| formula | symmetry | functional | ΔH_mix relative to Zn3S2Te (Imm2) and Cd3S2Te (Imm2) [meV atom⁻¹] |
|---|---|---|---|
| ZnCd2S2Te | Cm | HSE06 | 12.76 |